| Compound | Symmetry | Method | Result |
|---|---|---|---|
| BaRh2IrGa4 | R-3m | r2SCAN meta-GGA | states at Fermi level with spin-orbit coupling 0.42 per eV per atom |
| Zr6VSb2 | P-62m | r2SCAN meta-GGA | states at Fermi level with spin-orbit coupling 0.76 per eV per atom |
| TaMo7 | Pmmm | r2SCAN meta-GGA | states at Fermi level with spin-orbit coupling 0.48 per eV per atom |
| Co4InSn6 | I-42m | r2SCAN meta-GGA | states at Fermi level with spin-orbit coupling 0.45 per eV per atom |
| Sc7Bi | Fm-3m | r2SCAN meta-GGA | states at Fermi level with spin-orbit coupling 1.02 per eV per atom |
| Ba2PdPt3Sn4 | P-4m2 | r2SCAN meta-GGA | states at Fermi level with spin-orbit coupling 0.48 per eV per atom |
| LaAg2Sn2 | P4/nmm | r2SCAN meta-GGA | states at Fermi level with spin-orbit coupling 0.44 per eV per atom |
| CoInSn | Fddd | r2SCAN meta-GGA | states at Fermi level with spin-orbit coupling 0.51 per eV per atom |
| SrZn2Bi2 | Fmmm | r2SCAN+rVV10 | states at Fermi level with spin-orbit coupling 0.22 per eV per atom |
| Sc4Mg5Hf | P4/mmm | r2SCAN meta-GGA | states at Fermi level with spin-orbit coupling 0.91 per eV per atom; cohesive energy with spin-orbit coupling 3.05 eV/atom |
| Li4Sr2PbGe | Pmm2 | r2SCAN meta-GGA | states at Fermi level with spin-orbit coupling 0.11 per eV per atom |
| Re4Al11 | P-1 | r2SCAN meta-GGA | states at Fermi level with spin-orbit coupling 0.27 per eV per atom |
| Ti4TaMn5 | P4/mmm | r2SCAN meta-GGA | states at Fermi level with spin-orbit coupling 0.72 per eV per atom; cohesive energy with spin-orbit coupling 4.35 eV/atom |
| Pd8GeSb2 | C2/m | r2SCAN meta-GGA | states at Fermi level with spin-orbit coupling 0.36 per eV per atom |
| FePt8 | I4/mmm | r2SCAN meta-GGA | states at Fermi level with spin-orbit coupling 0.89 per eV per atom; cohesive energy with spin-orbit coupling 5.24 eV/atom |
| Cu3Mn4ThO12 | Im-3 | r2SCAN+U | states at Fermi level with spin-orbit coupling 0.20 per eV per atom |